According to HISS+SOC, As3PS6 (P21) (remark: doubtful: it includes the strain energy of another functional's geometry) has a mixing energy relative to As₂S₃ and P₂S₃ in the P21/c structure of -0.607 meV/atom.